Computed values

At the r2SCAN meta-GGA level, RbInHfO4 [P21/m, No. 11] shows a formation energy of -2.62 eV/atom.